LDA run on rutile tin(IV) oxide finished: hole mass (harmonic mean over directions) = 1.400 m_e